Simulation summary

At the r2SCAN meta-GGA level, a Ga atom (bonded to 5 O; 3.61 Å from the defect) at interstitial H (charge -1; as a hydroxyl; nearest metals Zn at 2.4 Å, Zn at 2.5 Å, Zn at 2.6 Å, In at 3.3 Å and Ga at 3.4 Å) in amorphous InGaZnO4 of low density (5.53 g/cm³) (remark: such values missed their lab check; a learned potential made the glass; it may ionize in a larger cell; metals trap two of the electrons, and in HSE06 such forms are almost never as stable as charge +1; includes a lasting rearrangement of the glass; the sign means little, as η is near 1) shows a quadrupole coupling C_Q of ⁷¹Ga of 18.2 MHz and a field-gradient asymmetry η of 0.92.

At the LAK on r2SCAN geometries level, a Ga atom (bonded to 5 O; 3.34 Å from the defect) at an O vacancy (charge +2; the missing O was bonded to 4 Ga; nearest metals Ga at 2.1 Å, Ga at 2.2 Å, Ga at 2.3 Å, Ga at 2.4 Å and Ga at 3.3 Å) in am-Ga2O3 (remark: such values missed their lab check; a learned potential made the glass) shows a quadrupole coupling C_Q of ⁷¹Ga of -18.6 MHz.